Calculated properties

optB88-vdW predicts that C3 Pt2 Si3 Sn2 in P3m1, No. 156 ((11-20) biaxial strain, ε = -2.4%) has a D(E) averaged from about 0.2 eV below to about 0.2 eV above EF of 0.231 states/eV per atom. LDA predicts that Bi1 Mg2 Te2 in P6_3/mmc, No. 194 has a D(E) averaged from about 0.2 eV below to about 0.2 eV above EF of 0.806 states/eV per atom. TPSS gives C1 N1 Nb1 W1 in Pmma, No. 51 a D(E) averaged from about 0.2 eV below to about 0.2 eV above EF of 0.233 states/eV per atom. PBE gives Ge1 Na2 Zn1 in Cmcm, No. 63 (shear strain of +1.2% between the [010] and [100] directions) (remark: doubtful) a D(E) averaged from about 0.2 eV below to about 0.2 eV above EF of 0.083 states/eV per atom. RPBE predicts that Cu3Au-type HfIr3 has a D(E) averaged from about 0.2 eV below to about 0.2 eV above EF of 0.731 states/eV per atom and an avg. Fermi velocity vF of 4.709 10⁵ m/s. revPBE gives RuAl (ruthenium aluminide) in P-6m2, No. 187 a D(E) averaged from about 0.2 eV below to about 0.2 eV above EF of 0.560 states/eV per atom and an avg. Fermi velocity vF of 5.904 10⁵ m/s. PBE gives HfSiTe (hafnium silicon telluride) in P4/nmm, No. 129 a D(E) averaged from about 0.2 eV below to about 0.2 eV above EF of 0.173 states/eV per atom. PBEsol predicts that In3AlN3Sb in Pmm2 has a D(E) averaged from about 0.2 eV below to about 0.2 eV above EF of 0.144 states/eV per atom. PBEsol predicts that Ge1 Ni2 Si1 in Pmn2_1, No. 31 has a D(E) averaged from about 0.2 eV below to about 0.2 eV above EF of 0.280 states/eV per atom. PBE predicts that AgCo2Sn in Pmm2 has a D(E) averaged from about 0.2 eV below to about 0.2 eV above EF of 1.297 states/eV per atom, a spin polarisation in the vicinity of the Fermi level of -64.60 % and a largest atomic spin magnetic moment of 1.357 μB. r2SCAN predicts that In1 La1 Pt1 in P-62m, No. 189 has a D(E) averaged from about 0.2 eV below to about 0.2 eV above EF of 0.674 states/eV per atom. PBE gives CoPtCu6 in P-6m2 a D(E) averaged from about 0.2 eV below to about 0.2 eV above EF of 0.830 states/eV per atom, a spin polarisation in the vicinity of the Fermi level of -59.55 % and a largest atomic spin magnetic moment of 1.447 μB. PW91 predicts that Co1 Fe6 Pt1 in P4/mmm, No. 123 (+1.6% biaxial (100) strain at constant perpendicular cell length) has a D(E) averaged from about 0.2 eV below to about 0.2 eV above EF of 0.621 states/eV per atom, a spin polarisation in the vicinity of the Fermi level of -41.19 % and a largest atomic spin magnetic moment of 2.766 μB. LDA predicts that S1 Se2 Te1 Ti2 in P3m1, No. 156 ((0001) biaxial strain, ε = +3%) (remark: doubtful) has a D(E) averaged from about 0.2 eV below to about 0.2 eV above EF of 0.525 states/eV per atom. LDA gives PdNiZn2 in P4/mmm (+1.6% uniaxial strain along [110]) a D(E) averaged from about 0.2 eV below to about 0.2 eV above EF of 0.388 states/eV per atom and an avg. Fermi velocity vF of 6.170 10⁵ m/s. PBE gives MnFe3 in C2/m (-1% biaxial strain in the (001) plane) (remark: doubtful) a D(E) averaged from about 0.2 eV below to about 0.2 eV above EF of 1.376 states/eV per atom, an avg. Fermi velocity vF of 2.530 10⁵ m/s, a spin polarisation in the vicinity of the Fermi level of 10.04 %, a largest atomic spin magnetic moment of 1.771 μB, a strain energy of 2.452 meV atom⁻¹ and a mean in-plane normal stress in the tension-positive convention of -3.434 GPa. revPBE gives Fe3 Ni2 Pt1 in C2/m, No. 12 (+3% biaxial (001) strain at constant perpendicular cell length) a D(E) averaged from about 0.2 eV below to about 0.2 eV above EF of 0.671 states/eV per atom, a spin polarisation in the vicinity of the Fermi level of -53.20 % and a largest atomic spin magnetic moment of 2.912 μB. LDA predicts that Al3 Co1 in Pm-3m, No. 221 (+2.4% [111] uniaxial strain, lateral dimensions fixed) has a D(E) averaged from about 0.2 eV below to about 0.2 eV above EF of 0.398 states/eV per atom, an avg. Fermi velocity vF of 5.389 10⁵ m/s, a strain energy of 5.259 meV atom⁻¹ and a uniaxial stress (tension positive) of 5.034 GPa. PBEsol predicts that rock salt titanium nitride (+3% [001] uniaxial strain, lateral dimensions fixed) has a D(E) averaged from about 0.2 eV below to about 0.2 eV above EF of 0.418 states/eV per atom, an avg. Fermi velocity vF of 7.089 10⁵ m/s, a strain energy of 15.53 meV atom⁻¹ and a uniaxial stress (tension positive) of 16.51 GPa. PBE gives Si4 Sr1 Zn4 Zr1 in P4mm, No. 99 (remark: doubtful) a D(E) averaged from about 0.2 eV below to about 0.2 eV above EF of 0.301 states/eV per atom. r2SCAN gives Al1 Cu1 Mo1 W1 in F-43m, No. 216 a D(E) averaged from about 0.2 eV below to about 0.2 eV above EF of 0.490 states/eV per atom and an avg. Fermi velocity vF of 5.555 10⁵ m/s. r2SCAN gives Fe4N in P-43m a D(E) averaged from about 0.2 eV below to about 0.2 eV above EF of 0.765 states/eV per atom, a spin polarisation in the vicinity of the Fermi level of -60.99 % and a largest atomic spin magnetic moment of 2.423 μB. Experiment gives Fe4N (perovskite type, Pm-3m) an ordered moment of 3 μB (for Fe, Fe(e) site). LDA predicts that PbCdSSe in P4/mmm has a D(E) averaged from about 0.2 eV below to about 0.2 eV above EF of 0.168 states/eV per atom and an avg. Fermi velocity vF of 6.498 10⁵ m/s. optB88-vdW predicts that Mo1 N2 Zr1 in P-6m2, No. 187 has a D(E) averaged from about 0.2 eV below to about 0.2 eV above EF of 0.429 states/eV per atom and an avg. Fermi velocity vF of 4.334 10⁵ m/s.